{"formula": "hafnia", "sg": "Pca2_1", "case": "fluorine–fluorine complex (F_O–F_O), minimum-energy configuration at every charge state", "xc": "HSE06", "remark": "the pair may not be bound; not checked against measurements", "relaxation volume (charge +2, Fermi level at the valence band top) [Å³]": 1.7, "relaxation volume (charge +2, Fermi level at the conduction band bottom) [Å³]": 4.5, "slope of the formation energy with tensile biaxial strain in the (001) plane (charge +2, Fermi level at the valence band top) [meV/%]": -35, "slope of the formation energy with tensile strain under uniaxial stress along [100] (charge +2, Fermi level at the valence band top) [meV/%]": -50}
{"formula": "monoclinic gallium(III) oxide", "case": "oxygen–aluminum complex (O_i–Al_Ga), charge -1, spin 1/2, on the Ga site with 6 O at a mean 2.00 Å, about C1 symmetry, nucleus: O with 2 Ga at 1.99 to 2.00 Å and 2 O at 2.12 to 2.13 Å, part of the defect and with the most spin", "xc": "DD-PBE0 on HSE06 geometries", "remark": "this charge is never the stable one", "isotropic ¹⁷O hyperfine coupling a [MHz]": -43.5, "axial ¹⁷O hyperfine coupling b (A∥ = a + 2b) [MHz]": -117, "quadrupole coupling eQVzz/h of ¹⁷O [MHz]": -10.1, "net spin on the atom (in its Voronoi cell) [electrons]": 0.701}
{"formula": "intermediate in the insertion RhH(CO)4(g) + SiH2(g) → Rh(SiH3)(CO)4(g)", "case": "spin multiplicity 1, containing both the breaking and the forming bonds", "xc": "PBE0-D3(BJ)//ωB97X-D3(BJ)", "remark": "not checked against measurements", "enthalpy at 298 K relative to the separated reactants [kJ/mol]": -86.1}
{"formula": "Sn substituting for Si at the Σ11 (113)[1-10] symmetric tilt grain boundary in fluorite CoSi2", "case": "substituting for Si 2.3 Å from the boundary plane, one solute atom per 0.94 nm²", "xc": "r2SCAN", "remark": "not checked against measurements", "segregation energy from a substitutional site in bulk CoSi2 (negative if bound) [eV]": -0.47}
{"formula": "one Fe atom on free-standing graphene with a divacancy", "xc": "r2SCAN+rVV10", "remark": "this method missed its lab check", "binding energy (at its deepest site, against the free atom, positive if bound) [eV]": 6.20, "energy relative to bulk Fe (at its deepest site) [eV]": -1.32, "energy relative to an adatom on the pristine sheet (at its deepest site) [eV]": -5.54}
{"formula": "Ba5Pb3", "sg": "I4/mcm", "case": "DFT-r2SCAN optimised crystal structure", "xc": "PBEsol", "remark": "the structure isn't fully relaxed", "mean Fermi velocity [×10⁵ m/s]": 3.16}
{"formula": "amorphous In-Ga-Zn oxide (In:Ga:Zn = 1:1:4)", "case": "O atom (bonded to 2 In and 2 Zn; 2.76 Å from the defect) at interstitial H (charge +1; as a hydroxyl; nearest metals Ga at 2.5 Å, Zn at 2.5 Å, Zn at 2.6 Å, Zn at 2.7 Å and In at 2.8 Å)", "xc": "r2SCAN", "remark": "such values missed their lab check; a learned potential made the glass; the sign means little, as η is near 1", "quadrupole coupling C_Q of ¹⁷O [MHz]": -2.97, "field-gradient asymmetry η": 0.94}
{"formula": "amorphous multicomponent oxide with In, Ga and Zn cations in a mole ratio of 1:1:2", "case": "O atom (bonded to 2 In and 2 Zn at 2.02 to 2.21 Å), non-defective cell, melt-quench realization 6", "xc": "LAK on r2SCAN geometries", "remark": "such values missed their lab check; a learned potential made the glass", "quadrupole coupling C_Q of ¹⁷O [MHz]": -3.36}
{"formula": "NaAg2", "sg": "Fd-3m", "case": "DFT-r2SCAN optimised crystal structure", "xc": "r2SCAN+SOC", "product ρλ of resistivity and mean free path (constant mean free path) [×10⁻¹⁶ Ω m²]": 13.8}
{"formula": "substrate-free ZrO2 film 2 cation layers thick, cut parallel to the (001) plane of the monoclinic P21/c crystal", "case": "2 O removed per 27 Å² of each surface, with 2 F added in place of each", "xc": "r2SCAN+rVV10", "remark": "not checked against measurements", "mean bond length of F bound to 1 cation (at the surface) [Å]": 1.89, "mean Bader charge of F bound to 1 cation (at the surface) [e]": -0.65, "mean bond length of F bound to 2 cations (at the surface) [Å]": 2.10, "mean Bader charge of F bound to 2 cations (at the surface) [e]": -0.75, "mean bond length of O bound to 3 cations (at the surface) [Å]": 2.11, "mean Bader charge of O bound to 3 cations (at the surface) [e]": -1.30}
{"formula": "NbP", "sg": "I41md", "case": "free-standing 0.93 nm diameter [110] nanowire, 20 atoms per repeat, as Nb10P10", "xc": "PBEsol on rescaled r2SCAN geometries", "remark": "partly reconstructed from the ideal cut; functionals differ widely on its moments", "density of states at the Fermi level [states/(eV atom)]": 0.791}
{"formula": "CH3NH2* dissociation to CH2NH2* + H* at the (10-15) surface of ruthenium", "xc": "optB88-vdW//rev-vdW-DF2", "remark": "the same calculation in rev-vdW-DF2 missed its lab check", "activation barrier from the adsorbed reactant [eV]": 0.58, "energy of the transition state relative to the gas-phase reactant [eV]": -0.98}